First-principles data

crystal  case  theory  remark  absolute IR intensity A per cell (E ∥ surface, both directions summed) [km/mol]
H-terminated Si(110) (apart from the reaction site)  band of the Si-H stretch of SiH3 bonded to Si (2 modes per cell) at the reacting site after the step Si2H6(g) → Si2H5* + H* (at two bonded surface atoms (bare Ge and bare Ge)), 1.3 nm² cell  PBEsol  not checked against measurements; the product may have lower forms; rough, from few k-points  120